At the HSE06-D3(BJ)//r2SCAN+rVV10 level, the ligand transfer F* + SOCl2 → Cl* + SOFCl, which hands Cl to a top Ga atom (originally bonded to 5 F) on GaF3(01-12) at its fivefold site (2.01 nm² cell) (remark: r2SCAN+rVV10 missed its lab check on barriers; the barrier may be largely the molecule's release from another site) shows an activation barrier (from the adsorbed state) of 1.08 eV, a transition-state energy (relative to the separated reactants) of -0.23 eV and a reverse barrier (from the adsorbed products) of 0.33 eV.
According to rev-vdW-DF2//r2SCAN+rVV10, the etch step HCl(g) → Cl (on 1 Zn) + H (on 1 S), with the surface's Zn-S parted (HCl splitting its H-Cl bond, starting over Zn and S) on bare zinc-blende ZnS(110) (1.22 nm² cell) (remark: not checked against measurements; a lower path may exist) has an activation barrier (from the adsorbed state) of 0.63 eV, a transition-state energy (relative to the separated reactants) of 0.10 eV and a reverse barrier of 0.27 eV.
According to HSE06-D3(BJ)//r2SCAN+rVV10, the reaction N2H4(g) → N2H3* + H* (dissociative adsorption; N2H3 goes to the Al adatom and H to the N rest atom) at an adatom and the nearest rest atom (bare Al and bare N) on clean AlN(000-1)-2×2 with Al adatoms (1.00 nm² cell) (remark: r2SCAN+rVV10 missed its lab check on barriers) has an activation barrier (from the adsorbed state) of 0.57 eV, a transition-state energy (relative to the separated reactants) of -1.67 eV and a reverse barrier of 1.56 eV.
According to HSE06-D3(BJ)//r2SCAN+rVV10, the reaction AsH3(g) + H* → AsH2* + H2(g) (exchange with a surface group; the two bonds swap partners) at a surface Ge atom on H-covered Ge(001)-2×1 (2.56 nm² cell) (remark: not checked against measurements) has an activation barrier (from the adsorbed state) of 1.94 eV, a transition-state energy (relative to the separated reactants) of 1.61 eV, a reverse barrier (from the adsorbed products) of 2.28 eV and an overall barrier (largest rise from any state to a later one, desorption included) of 1.94 eV.
At the HSE06-D3(BJ)//r2SCAN+rVV10 level, the reaction N-WF3(NH2)2* + NH3 → N-WF2(NH2)3* + HF (co-reactant's ligand exchange; following N-H* + WF6 → N-WF5* + HF and then N-WF5* + NH3 → N-WF4(NH2)* + HF and then N-WF4(NH2)* + NH3 → N-WF3(NH2)2* + HF; the grafted W is bonded to one N of the surface; one surface proton has also moved) on β-Si3N4(0001) with 6.0 NH2 and 6.0 NH per nm² (1.50 nm² cell) (remark: r2SCAN+rVV10 missed its lab check on barriers; a higher saddle may lie on the way; other bonds change too) shows an activation barrier (largest rise from a minimum to a saddle) of 0.87 eV and an overall barrier (largest rise from any state to a later one, desorption included) of 1.58 eV.
According to HSE06-D3(BJ)//r2SCAN+rVV10, the reaction O-H* + P(NMe2)3 → O-P(NMe2)2* + HNMe2 (first ligand exchange) on hydroxylated α-Al₂O₃(0001) (15.3 bridging OH nm⁻²) (1.37 nm² cell) (remark: r2SCAN+rVV10 missed its lab check on barriers; a lower path may exist) has an activation barrier (from the adsorbed state) of 2.45 eV, a transition-state energy (relative to the separated reactants) of 1.48 eV, a reverse barrier (from the adsorbed products) of 2.67 eV and an overall barrier (largest rise from any state to a later one, desorption included) of 2.45 eV.
At the HSE06-D3(BJ)//r2SCAN+rVV10 with a ωB97M-V cluster correction level, the reaction O-H* + SiMe(NMe2)3 → O-SiMe(NMe2)2* + HNMe2 (first ligand exchange) on amorphous SiO2 with 4.1 OH per nm² (1.45 nm² cell) (remark: r2SCAN+rVV10 missed its lab check on barriers; one patch of a glass that a learned potential made) shows an activation barrier (from the adsorbed state) of 0.92 eV, a transition-state energy (relative to the separated reactants) of -0.46 eV, a reverse barrier (from the adsorbed products) of 1.54 eV and an overall barrier (largest rise from any state to a later one, desorption included) of 0.92 eV.
At the HSE06-D3(BJ)//r2SCAN+rVV10 level, the reaction CH3* + H* → CH2* + H2(g) (elimination from an adsorbed fragment; the group's H leaves with the other site's H) at the two atoms of one dimer (Si-CH3 and Si-H) on 2×1-reconstructed 3C-SiC(001) surface, otherwise fully H-terminated (1.52 nm² cell) (remark: not checked against measurements; a spin crossing wasn't calculated) shows an activation barrier of 3.75 eV and a reverse barrier (from the adsorbed products) of 0.20 eV.
According to RPBE//r2SCAN+rVV10, the reaction O-H* + V(NMe2)4 → O-V(NMe2)3* + HNMe2 (first ligand exchange) on hydroxylated monoclinic HfO₂(1̄11) surface with terminal and bridging OH densities of 2.3 and 2.3 nm⁻², respectively (1.31 nm² cell) (remark: r2SCAN+rVV10 missed its lab check on barriers; a lower path may exist) has an activation barrier (from the adsorbed state) of 0.39 eV, a transition-state energy (relative to the separated reactants) of 1.47 eV and a reverse barrier (from the adsorbed products) of 0.58 eV.
At the rev-vdW-DF2//r2SCAN+rVV10 level, the etch step (*P)2(*PF)InF → the surface without it + InF(g) (InF leaving; once the site has reacted with 1 F2) on clean InP(110) slab (1.47 nm² cell) (remark: not checked against measurements; the products lie above the transition state; the saddle covers only part of the step) shows an activation barrier of 1.85 eV and an overall barrier (largest rise from any state to a later one, desorption included) of 1.99 eV.
According to rev-vdW-DF2 on r2SCAN+rVV10 geometries, the reaction Si-N + HBr → Si-Br + H-N of one molecule with one Si-N bond in amorphous phase of Si₄O₅N₂ (at the bond with the lowest transition state found) (remark: barely checked against measurements; a learned potential made the glass; probably about 0.2 eV too low, to judge by coupled cluster on molecules; the attacked bond doesn't fully break) has an activation barrier (from the molecule's lowest state beside the bond) of 0.22 eV.
At the r2SCAN+rVV10 level, the etch step (*Ge)(*Si)(*SiF)GeF + F(g) → (*Ge)(*Si)GeF2 + *SiF• (F• breaking the Ge-Si dimer bond, from the Ge side) on Si0.5Ge0.5(100)-(2×1), with one F on each dimer atom (at a site where one Ge atom starts bonded to F at 1.74, Si at 2.40, Si at 2.47, Ge at 2.44 Å, 1.22 nm² cell) (remark: this method missed its lab check on barriers; a barrierless path may exist; a lower path may exist; any barrier to the etchant's arrival is left out; its electronic state is in doubt; one random arrangement of the alloy; semilocal DFT tends to lower or remove radicals' barriers; the saddle covers only a later part of the step) shows an activation barrier (from the start of the path) of 0.23 eV and a transition-state energy (relative to the separated reactants) of -2.83 eV.
According to ωB97M-V//r2SCAN+rVV10, the reaction ZnEt2 → ZnEt* + Et* (dissociative adsorption) on unpassivated InAs(110) surface (1.57 nm² cell) (remark: r2SCAN+rVV10 missed its lab check on barriers) has an activation barrier (from the adsorbed state) of 0.34 eV, a transition-state energy (relative to the separated reactants) of -0.68 eV, a reverse barrier of 0.59 eV and an overall barrier (largest rise from any state to a later one) of 0.34 eV.
According to PBE0-D3(BJ) on r2SCAN+rVV10 geometries, the reaction Si-O + H2O → Si-OH + H-O of one molecule with one Si-O bond in amorphous phase of TiSi₂O₆ (at one 1.64 Å bond picked for a low product, with the attacked Si bonded to 4 O, and the leaving O to 1 Si and 1 Ti at an angle of 140° to the bond) (remark: barely checked against measurements; a learned potential made the glass; other bonds change too; probably about 0.2 eV too low, to judge by coupled cluster on molecules; the search is unsure in glasses with a metal; includes the molecule's move from another atom, where it may react more easily) has an activation barrier (from the molecule's lowest state beside the bond) of 0.92 eV.
According to PBE0-D3(BJ) on r2SCAN+rVV10 geometries, the reaction Si-O + HF → Si-F + H-O of one molecule with one Si-O bond in amorphous CaMgSi2O6 (at one 1.6 Å bond picked for a low transition state, with the attacked Si bonded to 4 O, and the leaving O to 1 Si and 2 Ca at angles of 94° and 134° to the bond) (remark: barely checked against measurements; a learned potential made the glass; other bonds change too; probably about 0.2 eV too low, to judge by coupled cluster on molecules; the search is unsure in glasses with a metal; includes the molecule's move from another atom, where it may react more easily; the attacked bond doesn't fully break) has an activation barrier (from the molecule's lowest state beside the bond) of 0.62 eV.
At the HSE06-D3(BJ)//r2SCAN+rVV10 level, the reaction SiH3Cl(g) → SiH3* + Cl* (dissociative adsorption; SiH3 goes to the Ge atom and Cl to the Sn atom) at the two atoms of one dimer (bare Ge and bare Sn) on otherwise H-covered Ge(001)-2×1 (2.56 nm² cell) (remark: r2SCAN+rVV10 missed its lab check on barriers; a lower path may exist) shows an activation barrier (from the adsorbed state) of 0.73 eV, a transition-state energy (relative to the separated reactants) of 0.10 eV, a reverse barrier of 1.70 eV and an overall barrier (largest rise from any state to a later one) of 0.73 eV.
According to RPBE//r2SCAN+rVV10, the etch step (*N)(*O)2Si(NH2) + HCl(g) → (*O)2SiCl(NH2) + *NH (HCl breaking the Si-N back bond) on amorphous Si₂N₂O surface bearing 1.7 NH₂ groups, 3.4 OH groups and 3.4 NH groups per square nanometer (at the Si that starts bonded to O at 1.63, O at 1.64, N at 1.71 and N at 1.72 Å, whose 1.72 Å bond breaks, 1.18 nm² cell) (remark: r2SCAN+rVV10 missed its lab check on barriers; a proton is already shared or passed in the adsorbed state; its edge-sharing tetrahedra may be unusually reactive; one patch of a glass that a learned potential made; one site of one small amorphous model; the surface is metastable, as it has a lower form) has an activation barrier (from the adsorbed state) of 1.57 eV.
At the ωB97M-V//r2SCAN+rVV10 level, the ligand transfer O* + BF3 → O-BF2* + F*, which hands F to a top Mg atom (originally bonded to 5 O) on clean MgO(100) slab (1.41 nm² cell) (remark: not checked against measurements; a lower path may exist; the saddle may be that of another motion) shows an activation barrier (from the adsorbed state) of 2.27 eV, a transition-state energy (relative to the separated reactants) of 0.02 eV and a reverse barrier of 0.03 eV.
At the RPBE//r2SCAN+rVV10 level, the reaction O-H* + SiH2(NEt2)2 → O-SiH2(NEt2)* + HNEt2 (first ligand exchange) on hydroxylated monoclinic ZrO₂ (1̄11) with terminal OH, bridging OH and H₂O densities of 2.3, 2.3 and 2.3 nm⁻² respectively (1.33 nm² cell) (remark: r2SCAN+rVV10 missed its lab check on barriers; a higher saddle may lie on the way; the saddle covers only part of the step) shows an activation barrier (largest rise from a minimum to a saddle) of 0.20 eV, a transition-state energy (relative to the separated reactants) of 0.73 eV, a reverse barrier (from the adsorbed products) of 0.63 eV and an overall barrier (largest rise from any state to a later one, desorption included) of 1.48 eV.
According to RPBE//r2SCAN+rVV10, the etch step (*C)3CF + HF(g) → (*C)2CF2 + *CH (HF breaking the C-C back bond) on diamond(111) fully capped with F (one F per top C, 1.0 ML) (0.88 nm² cell) (remark: r2SCAN+rVV10 missed its lab check on barriers) has an activation barrier (from the adsorbed state) of 10.59 eV, a transition-state energy (relative to the separated reactants) of 10.64 eV, a reverse barrier of 1.64 eV and an overall barrier (largest rise from any state to a later one) of 10.64 eV.
At the HSE06-D3(BJ)//r2SCAN+rVV10 level, the reaction Zn(C2H5)2(g) → ZnC2H5* + C2H5* (dissociative adsorption) at two atoms of one trimer (bare As and bare As) on clean (2×2)-reconstructed GaAs(111)B surface (1.66 nm² cell) (remark: r2SCAN+rVV10 missed its lab check on barriers) shows an activation barrier (from the adsorbed state) of 0.64 eV, a transition-state energy (relative to the separated reactants) of -0.06 eV, a reverse barrier of 1.51 eV and an overall barrier (largest rise from any state to a later one) of 0.64 eV.
At the ωB97M-V//r2SCAN+rVV10 level, the reaction O-H* + O-SnMe3* → (O)2SnMe2* + CH4 (later ligand exchange; following O-H* + SnMe4 → O-SnMe3* + CH4; the grafted Sn is bonded to one O of the surface) on hydroxylated rutile SnO₂(110) with 4.7 terminal OH and 4.7 bridging OH per nm² (1.29 nm² cell) (remark: r2SCAN+rVV10 missed its lab check on barriers; sensitive to the slab's thickness) shows an activation barrier of 1.38 eV and a reverse barrier (from the adsorbed products) of 1.66 eV.
At the HSE06-D3(BJ)//r2SCAN+rVV10 level, the etch step (*Br)(*P)GaBr2 → the surface without it + GaBr3(g) (GaBr3 leaving; once the site has reacted with 3 Br2) on bare GaP(110) (1.25 nm² cell) (remark: not checked against measurements; no saddle was found) shows an activation barrier of 1.48 eV and an overall barrier (largest rise from any state to a later one, desorption included) of 1.48 eV.
According to rev-vdW-DF2//r2SCAN+rVV10, the reaction Ta(NMe2)5 → Ta(NMe2)4* + NMe2* (dissociative adsorption) on bare Pt(111) surface (1.07 nm² cell) (remark: r2SCAN+rVV10 missed its lab check on barriers; a higher saddle may lie on the way; crowded by its periodic images; its electronic state is in doubt; the saddle covers only a later part of the step; the saddle may be that of another motion) has an activation barrier (from an intermediate) of 0.02 eV, a transition-state energy (relative to the separated reactants) of -1.43 eV and an overall barrier (largest rise from any state to a later one) of 0.02 eV.
According to HSE06-D3(BJ)//r2SCAN+rVV10 with a ωB97M-V cluster correction, the etch step (*Si)CF3 → *SiF + CF2(g) (CF2 leaving; once the site has reacted with 2 F2; C in place of the reacting Si atom) on Si(100)-2×1 with the dangling bond of every dimer atom saturated by one F (1.18 nm² cell) (remark: r2SCAN+rVV10 missed its lab check on barriers; a lower path may exist; other bonds change too; the saddle covers only part of the step) has an activation barrier (from an intermediate) of 1.58 eV.
According to rev-vdW-DF2//r2SCAN+rVV10, the etch step SF6(g) → 3 F (each on 1 Ta) + SF3 (near the surface, with no covalent bond to it), where the SF3 is held as a cation (SF6 breaking its S-F bond) on θ-TaN(0001)-Ta termination, clean (0.89 nm² cell) (remark: not checked against measurements; its electronic state is in doubt; the surface is metastable, as it has a lower form) has an activation barrier (from the adsorbed state) of -0.02 eV, a transition-state energy (relative to the separated reactants) of -0.19 eV, a reverse barrier of 5.13 eV and an overall barrier (largest rise from any state to a later one) of 0.00 eV.
At the r2SCAN+rVV10 level, the reaction In-O + NH3 → In-NH2 + H-O of one molecule with one In-O bond in amorphous phase of In₂O₃ (at one 2.1 Å bond picked for a low transition state, with the attacked In bonded to 5 O, and the leaving O to 4 In at angles of 109°, 122° and 123° to the bond) (remark: barely checked against measurements; a learned potential made the glass; other bonds change too; probably about 0.2 eV too low, to judge by coupled cluster on molecules; the search is unsure in glasses with a metal; includes the molecule's move from another atom, where it may react more easily; leaves out any barrier to the bond's final parting) shows an activation barrier (from the molecule's lowest state beside the bond) of 0.18 eV.
According to rev-vdW-DF2//r2SCAN+rVV10, the ligand transfer F* + SiHCl(CH3)2 → Cl* + SiHF(CH3)2, which hands Cl to a top Ga atom (originally bonded to 3 N and 3 F) on GaN(0001), with three F for every four top Ga atoms (1.40 nm² cell) (remark: r2SCAN+rVV10 missed its lab check on barriers; a barrierless path may exist; a higher saddle may lie on the way; the polar slab has an unscreened field) has an activation barrier (from the adsorbed state) of 0.49 eV, a transition-state energy (relative to the separated reactants) of -0.70 eV and a reverse barrier (from the adsorbed products) of 0.90 eV.
According to RPBE//r2SCAN+rVV10, the reaction O-H* + O-Zr(C5H5)(NMe2)2* → (O)2Zr(C5H5)(NMe2)* + HNMe2 (later ligand exchange; following O-H* + ZrCp(NMe2)3 → O-Zr(C5H5)(NMe2)2* + HNMe2; the grafted Zr is bonded to one O of the surface; one surface proton has also moved) on amorphous Ta₂O₅ with 4.7 OH/nm² (1.27 nm² cell) (remark: r2SCAN+rVV10 missed its lab check on barriers; a higher saddle may lie on the way; one patch of a glass that a learned potential made; the forward barrier counts from a state in which a bond has already changed; the saddle covers only a later part of the step; the saddle may be that of another motion; the starting surface has a lower form) has an activation barrier (from the start of the path) of 0.25 eV and an overall barrier (largest rise from any state to a later one, desorption included) of 0.25 eV.
At the r2SCAN+rVV10 level, the reaction S-S + NH3 → S-NH2 + H-S of one molecule with one S-S bond in amorphous phase of GeS₂ (at the bond with the lowest transition state found) (remark: barely checked against measurements; a learned potential made the glass; probably about 0.2 eV too low, to judge by coupled cluster on molecules; includes the molecule's move from another atom, where it may react more easily) shows an activation barrier (from the molecule's lowest state beside the bond) of 2.01 eV.
At the ωB97M-V//r2SCAN+rVV10 level, the reaction O-H* + ZrCl4 → O-ZrCl3* + HCl (first ligand exchange) on hydroxylated anatase TiO2(001), with 4.7 terminal OH per nm² (1.28 nm² cell) (remark: r2SCAN+rVV10 missed its lab check on barriers) shows an activation barrier (from the adsorbed state) of 1.02 eV, a transition-state energy (relative to the separated reactants) of -0.57 eV and an overall barrier (largest rise from any state to a later one, desorption included) of 1.21 eV.
According to rev-vdW-DF2//r2SCAN+rVV10, the reaction TiCl4 → TiCl3* + Cl* (dissociative adsorption) on unpassivated TiN(100) surface (1.16 nm² cell) (remark: r2SCAN+rVV10 missed its lab check on barriers; a structure isn't fully relaxed) has an activation barrier (from the adsorbed state) of 1.22 eV, a transition-state energy (relative to the separated reactants) of -2.62 eV and a reverse barrier of 0.16 eV.